## Al3BN4 [P-43m]
LDA (VWN) results
computed smallest direct gap: 3.286 eV

## Li2TiN2 [P-3m1], +2.4% uniaxial strain along [1-100]
DD-RSH-CAM results
computed smallest direct gap: 2.861 eV

## tetragonal ordered Mg0.5Zn0.5Se [P-4m2], +2.25% (001) biaxial strain
HSE06 hybrid DFT results
computed smallest direct gap: 2.731 eV

## monoclinic ordered CdS0.25Se0.75 [Pm]
GW (G₀W₀@HSE06) results
computed smallest direct gap: 1.758 eV